Pt2AgSn4 intermetallic (R-3m); DFT (r2SCAN); cell parameter a: 4.410 Å; lattice constant c: 27.74 Å